1. electron-attachment-induced cleavage of vapor-phase GeFBr into neutral GeF and the atomic bromine anion: ωB97M-V//ωB97X-D3(BJ) (remark: not checked against measurements) thermodynamic threshold (T = 0 K) 0.29 eV
2. amorphous SiO2 with 4.1 OH per nm², O atom (in C4H10O2Si; bonded to C and Si; one of 2 alike) of the adsorbed product of the step O-H* + O-Si(OEt)3* → (O)2Si(OEt)2* + EtOH (earlier: Si(OEt)4 binds at O-H and loses OEt as EtOH), coverage 0.69 per nm²: r2SCAN ΔSCF on r2SCAN+rVV10 geometries (remark: its lab check passed, but had no case like this; one small patch, and a learned potential made the glass; the surface is metastable, as it has a lower form; the product may have lower forms) O 1s core ionization energy (relative to the vacuum level of the surface with no adsorbate, calibrated using one experimental peak) 538.09 eV, O 1s chemical shift referenced to the substrate's own O 1s line -0.11 eV, initial-state O 1s chemical shift referenced to the substrate signal -0.27 eV, ΔBE_final(O 1s) vs. substrate peak 0.16 eV
3. amorphous In-Zn oxide (In:Zn = 5:1), O atom (bonded to 4 In at 2.19 to 2.27 Å), defect-free, quenched sample 1: LAK on r2SCAN geometries (remark: such values missed their lab check; a learned potential made the glass) nuclear quadrupole coupling constant C_Q of ¹⁷O 1.09 MHz
4. the gas-phase dissociative electron attachment e⁻ + GeH2MeCl → GeH2Cl⁻ + CH3: B2GP-PLYP-D3(BJ)//ωB97X-D3(BJ) (remark: not checked against measurements) thermodynamic threshold (T = 0 K) 1.11 eV
5. the asymmetric 90° grain boundary (1 0 1)/(1 1 -2) in MnP-type RhSi: RPBE (remark: not checked against measurements) interfacial energy of the grain boundary 0.82 J/m²
6. gas-phase dissociative ionization e⁻ + Si(NMe2)(OMe) → Si(NMe2)⁺ + OCH3 + 2 e⁻: r2SCAN-D4//ωB97X-D3(BJ) (remark: not checked against measurements) thermodynamic threshold (T = 0 K) 10.88 eV
7. gaseous RhCp(CO)(NMe3), name: carbonyl(cyclopentadienyl)(trimethylamine)rhodium: binary-encounter-Bethe (BEB) theory on Hartree-Fock orbitals with an ωB97M-V threshold (remark: not checked against measurements; Hartree-Fock's electronic state may differ from DFT's) peak total electron-impact ionisation cross-section 29.8 Å², electron impact energy at maximum σ$_{ion}$ 78 eV
8. Ge–La pair (neutral atoms, isolated), lowest electronic state found, relative to the separate atoms: scalar-relativistic LDA (remark: not checked against measurements) pair interaction energy at an interatomic distance of 1.3 Å 57.55 eV, pair interaction energy at an interatomic distance of 1.4 Å 37.64 eV, pair interaction energy at an interatomic distance of 1.5 Å 23.89 eV, pair interaction energy at an interatomic distance of 1.6 Å 14.53 eV, pair interaction energy at an interatomic distance of 1.8 Å 3.946 eV, pair interaction energy at an interatomic distance of 2 Å -0.791 eV
9. a-MoO$_3$ with 4.1 OH/nm² (Mo native oxide model), reaction O-H* + Ru(EtCp)2 → O-Ru(EtCp)* + EtCpH (Ru(EtCp)2 = bis(ethylcyclopentadienyl)ruthenium), 1.46 nm² cell: optB88-vdW//r2SCAN+rVV10 (remark: r2SCAN+rVV10 missed its lab check on barriers; an electron probably moves on adsorption; its electronic state is in doubt; one patch of a glass that a learned potential made; the adsorbed molecule is an ion) transition-state energy relative to the adsorbed state 1.27 eV
10. adatom of W on free-standing monolayer WS2 (2H) under 2% biaxial compression: DFT-HSE06 (remark: the same atoms are lower as another defect; such sites, shapes and spins missed their lab check) net spin magnetic moment (q = +1) 5 Bohr magnetons, net spin magnetic moment (q = 0) 6 Bohr magnetons
11. Si dangling bond back-bonded to three N atoms near the interface of Si$_3$N$_4$ on the polar faces of Al$_{0.25}$Ga$_{0.75}$N, 1.0 Å into the amorphous Si3N4 from interface 2, the N face, (000-1), of Al0.25Ga0.75N against Si3N4: TASK (remark: one site in one model; shallow levels aren't counted) q(E$_F$ = E$_{VBM}$), Al$_{0.25}$Ga$_{0.75}$N 1 e, equilibrium charge state with E$_F$ at the conduction band edge of Al$_{0.25}$Ga$_{0.75}$N -1 e
12. HfH$_2$Cl⁻ + H dissociation channel of isolated HfH$_3$Cl⁻: ωB97M-V//ωB97X-D3(BJ) (remark: not checked against measurements; spin-contaminated) ΔE of dissociation at 0 K 3.27 eV
13. c-silicon, iron interstitial (Fe$_\text{i}$), charge +1, 3 unpaired electrons: DFT-r2SCAN (remark: rough, as its electronic state depends on the k-points) on-site IFC of Fe (softest axis) 4.2 eV/Å², middle eigenvalue of the on-site force-constant matrix of Fe 4.2 eV/Å², on-site force constant of Fe along the stiffest direction 7.8 eV/Å²
14. gas-phase ion-pair formation e⁻ + GeHMeCl2 → GeMeCl2⁺ + H⁻ + e⁻: r2SCAN-D4//ωB97X-D3(BJ) (remark: not checked against measurements) thermodynamic threshold (T = 0 K) 10.33 eV
15. F-43m phase of GaAs with Al-for-Ga substitution at 6.25% of the Ga positions (doping level 1.4×10²¹ cm⁻³), periodic array of neutral dopants, at the undoped r2SCAN lattice, no spin-orbit coupling: LAK on r2SCAN geometries (remark: the same calculation in HSE06 missed its lab check) calculated bandgap shift upon doping, measured between the host-like band edges 0.093 eV
16. underdense amorphous InGaZnO$_4$ of density 5.53 g/cm³, O atom (neighbours Zn at 1.92 Å (which has 5 O), In at 2.02 Å (5 O), In at 2.06 Å (4 O); 2.77 Å from the defect) at an O vacancy holding two H (charge 0; as two H on metals; the missing O was bonded to 1 In, 1 Ga and 1 Zn; nearest metals Zn at 2.6 Å, In at 2.6 Å, Ga at 2.7 Å, Zn at 2.9 Å and Zn at 3.2 Å): r2SCAN ΔSCF (remark: not checked against measurements; a learned potential made the glass) ΔBE(O 1s) relative to the O mean in the defect-free film -0.90 eV
17. CH overlayer on CoSi$_2$(110) with both Co and Si exposed, 1.21 nm² cell: rev-vdW-DF2 work function for an areal density of 0.8 adsorbates per nm² 4.89 eV, Bader net charge per adsorbed species (mean) at 0.8/nm² -1.61 e, work function for an areal density of 2.5 adsorbates per nm² 4.61 eV, Bader net charge per adsorbed species (mean) at 2.5/nm² -1.60 e, work function for an areal density of 4.9 adsorbates per nm² 4.25 eV, Bader net charge per adsorbed species (mean) at 4.9/nm² -1.60 e
18. non-polar orthorhombic (Pbcn) ZrO2 with Sc on 6.25% of the cation sites and F on 3.12% of the anion sites, stress-free, one quasi-random Zr30Sc2O62F2 cell: HSE06 on r2SCAN+rVV10 geometries (remark: not checked against measurements) ΔE relative to the polar Pca2_1 phase 51.3 meV per formula unit
19. hexagonal Al$_{0.67}$Sc$_{0.33}$N (layered, basal planes fixed flat) with 6.25% Zn cation-site occupancy and a compensating N-site vacancy fraction of 2.08%, stress-free, one quasi-random Al29Sc16Zn3N47 cell: HSE06 on r2SCAN+rVV10 geometries (remark: not checked against measurements) valence band offset relative to the wurtzite phase (anion-aligned) 0.92 eV, ΔE$_c$ relative to wurtzite (anion-aligned) -0.27 eV
20. Al substituting for Hf at the 180° domain wall on (100) in ferroelectric orthorhombic (Pca2_1) Hf$_{0.5}$Zr$_{0.5}$O$_2$, with the tetragonal pattern reversed and the polar layers in register, cations ordered in planes that alternate along c, charge -1, defect at (0, 0, 0) of the non-polar parent's cell, one defect per 51 Å² of wall, wall moving with oxygen crossing the cation plane: PBEsol on r2SCAN+rVV10 geometries (remark: not checked against measurements; the wall slides freely from some places; uncorrected for its images' field, which can attract the wall) ΔE$_{barrier}$ for the DW to pass the defect, overall, easier direction 0.372 eV, highest overall energy barrier for domain-wall motion past the defect in the harder direction 0.550 eV
21. gas-phase dissociative electron attachment e⁻ + HfI(NMe2) → Hf(NMe2) + I⁻: r2SCAN-D4//ωB97X-D3(BJ) (remark: not checked against measurements) thermodynamic threshold (T = 0 K) 0.79 eV
22. gaseous BiI, name: bismuth monoiodide: ωB97X-D3(BJ) net atomic charge of bismuth in the Hirshfeld scheme 0.16 e, net atomic charge of iodine in the Hirshfeld scheme -0.16 e, spin population (Hirshfeld) of the bismuth atom 1.81, spin population (Hirshfeld) of the iodine atom 0.18
23. gas-phase reaction Co(CO)2(NO)(N2) → Co(CO)2(NO) + N2: a collision-limit estimate on PBE0-D3(BJ) (remark: not checked against measurements; the functionals disagree widely) upper bound on log10(k∞/s⁻¹) at 200 °C 11.1, upper bound on log10(k∞/s⁻¹) at 300 °C 12.2, upper bound on log10(k∞/s⁻¹) at 400 °C 13.0
24. alpha-silicon nitride, rhenium dopant on a silicon site (Re$_\text{Si}$), on the 6c site with 4 N neighbours at a mean 1.74 Å: r2SCAN with HSE06 band edges upper limit of the stable charge-state range 2 e